Computed values

Al1 Ga1 Ni6 in P4/mmm | DFT (r2SCAN) | mean atomic volume 11.0 Å³/atom
Bi4 Cu3 Mg3 in P-43m | PET-OMat-S (machine-learned potential) | mean atomic volume 27.6 Å³/atom
Au2 Rb2 S5 Se1 in C2 | DFT-PBEsol | mean atomic volume 26.7 Å³/atom
Mg2 Se1 Te1 in Cm, ordered variant in Cm | hybrid DFT (HSE06) | mean atomic volume 29.8 Å³/atom
Mn2Ni5Co in P3m1 | SevenNet-l3i5 (machine-learned potential) | mean atomic volume 10.6 Å³/atom
Fe13 Ni1 in Amm2 | DFT (r2SCAN) (remark: doubtful: it relaxed to a cell whose proportions differ from the given one's by over 8%) | mean atomic volume 12.0 Å³/atom
Se2 Te1 Zn3 in I-4m2, uniaxially strained by +3% along [100] | PET-MAD-S 1.6 (machine-learned potential) | mean atomic volume 24.9 Å³/atom
Mo4Mn5CrCo2 in C2/m | SevenNet-l3i5 (machine-learned potential) | mean atomic volume 12.5 Å³/atom